Simulation summary

compound  symmetry  method  V/N [Å3/atom]
monoclinic NbMo₂WS₃Se₅  Pm  PBE+D3(BJ)  19.1
monoclinic CoNi₂  C2/m  PET-OMat-S (machine-learned potential)  10.8